First-principles data

We ran r²SCAN on In5GaAl4P4As6 [Pm] and found that its average electron effective mass is 0.10 mₑ.